DFT results

| Formula | Symmetry | System | experiment | Method | Result |
|---|---|---|---|---|---|
| Sc2O3 | Pbca | - | Sc2O3 (Ia-3): band gap = 6.0 eV (approximate) | hybrid DFT (HSE06) | computed smallest valence-to-conduction band gap at the same k-point 5.813 eV |
| Au<sub>4</sub>CuBi<sub>4</sub> | No. 121 | at 4 GPa | - | DFT (r2SCAN) | cell volume per atom 23 Å3/atom |